Calculated properties

SbTaO4 (Pnc2) was studied in HSE06+BSE, where its lowest direct exciton binding energy equals 0.517 eV, its energy of the first bright exciton equals 3.615 eV and its refractive index at 589 nm including excitonic effects equals 2.558. As measured, SbTaO4 (stibiotantalite, Pna21) has a refractive index of 2.457 (at 589 nm, greatest principal value).
BaSrSi$_{4}$ (F$\bar{4}$3m, no. 216) (using the BaSrAl$_{4}$ cell parameters) was studied in DFT-r2SCAN, where its mean NN distance equals 2.795 Å and its average distance from the Si site to its 6 nearest neighbors equals 2.942 Å.